crystal	symmetry	method	result
YOS	Cmce	r²SCAN shifted to the HSE06 gap	refractive index along the a axis at 589 nm 2.15; real part of the refractive index for E ∥ b at 589 nm 2.51; nc(589 nm) 2.52
BaGaBi intermetallic	P63mc	r²SCAN+rVV10	formation energy from the elements -0.70 eV per atom
barium magnesium chromium nitride (BaMg2CrN4)	Pmn21	r²SCAN shifted to the HSE06 gap	calculated blueshift of the absorption onset from the bandgap 0.16 eV; lowest photon energy with direct absorption coefficient α_dir ≥ 10 μm⁻¹ 2.96 eV; α at 589 nm (direct transitions only) 0.00 per μm; maximum theoretical PV efficiency for a 0.5-micrometer-thick absorber (direct absorption only) 7.3 %
Ba(IO3)F	P21/c	r²SCAN+rVV10	per-atom electron population of the occupied F(2p) states 5.8; F 2p-band center vs. VBM (occupied states) -1.97 eV
radium americium sulfide (Ra2AmS6)	P42/nmc	r²SCAN+rVV10	mean Ra Bader volume 29.6 Å^3; mean Am Bader volume 18.3 Å^3; mean S Bader volume 27.7 Å^3
strontium magnesium zinc fluoride (SrMgZnF6)	P-31c	r2SCAN meta-GGA	per-atom electron population of the occupied Zn(3d) states 10; Zn 3d-band center vs. VBM (occupied states) -2.48 eV; per-atom electron population of the occupied F(2p) states 5.8; F 2p-band center vs. VBM (occupied states) -2.13 eV
CaNiPd2Ga4 intermetallic	R-3m	r2SCAN meta-GGA	per-atom electron population of the occupied Ni(3d) states 8.9; occupied Ni 3d band centre relative to EF -2.01 eV; per-atom electron population of the occupied Pd(4d) states 9.3; occupied Pd 4d band centre relative to EF -3.77 eV; per-atom electron population of the occupied Ga(4s) states 1.2; occupied Ga 4s band centre relative to EF -6.71 eV
NbMnCoRu intermetallic	F-43m	r2SCAN meta-GGA	site-resolved magnetic moment (Nb) -0.18 μ_B; site-resolved magnetic moment (Mn) 3.72 μ_B; site-resolved magnetic moment (Co) 1.39 μ_B; site-resolved magnetic moment (Ru) 0.35 μ_B
Y3Pt4Si4	Immm	r2SCAN meta-GGA	Bader partial charge averaged over Y sites 1.82 e; Bader partial charge averaged over Pt sites -1.77 e; Bader partial charge averaged over Si sites 0.40 e
sodium magnesium ruthenium chloride (NaMgRuCl6)	P-31c	r2SCAN meta-GGA	magnitude of the Mg quadrupole coupling constant 1.49 MHz; highest zero-field quadrupole resonance frequency of the Mg nuclei 0.446 MHz; ruthenium electric field gradient (Vzz) 18.3 ×10²¹ V/m²; η of the EFG at Ru 0.03; magnitude of the Ru quadrupole coupling constant 204 MHz; highest zero-field quadrupole resonance frequency of the Ru nuclei 61.1 MHz
C12H32Cl2CuN4O8	P-1	r²SCAN+rVV10	per-atom electron population of the occupied N(2p) states 3.8; N 2p-band center vs. VBM (occupied states) -5.95 eV; per-atom electron population of the occupied H(1s) states 0.7; H 1s-band center vs. VBM (occupied states) -5.82 eV; per-atom electron population of the occupied Cu(3d) states 9.4; Cu 3d-band center vs. VBM (occupied states) -2.55 eV
magnesium hafnium titanium nitride (MgHf2TiN4)	Imma	r2SCAN meta-GGA	density of states at the Fermi energy 0.27 per eV per atom
strontium nickel iridium antimonide (Sr2Ni3IrSb4)	P-4m2	r2SCAN meta-GGA	Bader partial charge averaged over Sr sites 1.40 e; Bader partial charge averaged over Ni sites -0.33 e; Bader partial charge averaged over Ir sites -1.06 e; Bader partial charge averaged over Sb sites -0.18 e
Hf5Nb	P-62m	r2SCAN meta-GGA	first-neighbor distance r(Hf–Hf) 3.07 angstrom; Hf–Nb nearest-neighbor distance 3.07 angstrom
Y2GeAs	Cmcm	r2SCAN meta-GGA	shear modulus of elasticity 51.8 GPa; Young's modulus E 128 GPa; ν 0.24; density ρ 5.65 g/cm3; B 80.8 GPa; elastic anisotropy index Aᵁ 0.80
Fe4CoPd15 intermetallic	P4/mmm	r2SCAN meta-GGA	volume 14.4 Å³ per atom